Calculated properties

DFT-LDA predicts that ordered ZnSe0.5S0.5 [P-4m2] has an enthalpy of mixing ΔH_mix from the F-43m end members ZnS and ZnSe of 10.47 meV per atom.